DFT results

Calculations on Nb4Co5NiAl2 (No. 38) with HSE06 yield an average volume per atom of 12.9 Å3/atom.
With MACE-MPA-0 (machine-learned potential), we obtain for Zr5TaZn4 (No. 123) an average volume per atom of 19.1 Å3/atom.
Calculations on Mn8CN (Fm-3m) with MACE-MPA-0 (machine-learned potential) yield an average volume per atom of 10.6 Å3/atom.
Calculations on InAsF6 (No. 148) with PBEsol yield an average volume per atom of 15.6 Å3/atom.